Calculations on Ir dopant on the interfacial Ni site of the NiSi(010)/Si(001) contact (at a coverage of 0.84 × 10¹⁴ atoms cm⁻²) with DFT (r2SCAN) (remark: an idealized interface; this method failed its lab check) yield a segregation energy from bulk NiSi of -0.44 eV and an electron barrier change due to interface doping, ΦBn(doped) − ΦBn(clean) of 0.03 eV. With DFT (r2SCAN), we obtain for Ti_Ni substitutional defect at the interface between NiSi(001) and Si(001) (at a coverage of 0.56 × 10¹⁴ atoms cm⁻²) (remark: the contact is strongly strained; an idealized interface; this method failed its lab check) a segregation energy from bulk NiSi of -1.84 eV. With hybrid DFT (HSE06), we obtain for the Al0.25Ga0.75N/GaN(0001) heterojunction with an interfacial H interstitial (at a coverage of 2.85 × 10¹⁴ atoms cm⁻²) a segregation energy from bulk GaN of 0.00 eV, a segregation energy from bulk Al0.25Ga0.75N of 0.02 eV, an E(dopant in Al0.25Ga0.75N) − E(dopant in GaN) of -0.01 eV and a shift in band alignment of Al0.25Ga0.75N with respect to GaN of -0.09 eV. Calculations on N substituting for Si at the C54-TiSi2(010)/Si(001) interface (at a coverage of 1.35 × 10¹⁴ atoms cm⁻²) with hybrid DFT (HSE06) (remark: another sort of site lies lower; a nearly equal site gives another shift; the contact is strongly strained; an idealized interface; the same calculation in r2SCAN failed its lab check) yield an energy of segregation from the silicon interior to the interface of -2.48 eV, a difference in dopant formation energy, interface minus bulk C54-TiSi2 of -2.96 eV and a ΔE_part (C54-TiSi2 − Si) of 0.48 eV.